DFT results

Task: estimate the RPBE on rescaled r²SCAN geometries result for (111) cleavage through a layer of substitutional Sn on Si sites in cubic CoSi2 [Fm-3m, cubic] (CaF2-type structure, Sn areal density 2.05 nm⁻² or 1 per 4 in-plane primitive cells, neutral supercell, cut between layers spaced 1.53 Å, Si outermost on both faces) (remark: not checked against measurements).
Answer: change in unrelaxed cleavage energy per Sn atom with respect to the pristine crystal -1.18 eV, peak cohesive stress in unrelaxed cleavage, approximated by the stress at r2SCAN's peak-stress opening 21.8 GPa and estimated change in peak cohesive stress (σ_max − σ_max,pure)/σ_max,pure at the r2SCAN peak-traction opening -13.3 %

Q: What does r²SCAN+rVV10 on r²SCAN geometries give for cleavage through a sheet of Sn on Cu sites in the (111) plane of Cu [Fm-3m] (9.04 Sn per nm² or 1 per 2 primitive cells of the plane, neutral cell, cut between atomic planes 2.06 Å apart) (remark: not checked against measurements; the guests by themselves already part the crystal)?
A: The change in unrelaxed cleavage energy per Sn atom with respect to the pristine crystal is -1.32 eV, the peak cohesive stress in unrelaxed cleavage, approximated by the stress at r2SCAN's peak-stress opening is 10.3 GPa and the estimated change in peak cohesive stress (σ_max − σ_max,pure)/σ_max,pure at the r2SCAN peak-traction opening is -57.4 %.